1. ZB gallium arsenide, chlorine replacing arsenic (ClAs), C2v-symmetric defect, net charge 0: HSE06 at r2SCAN's lattice mean distance from Cl to 2 Ga neighbours (for the defect's Cl, 64-site cell, one k-point) 2.409 Å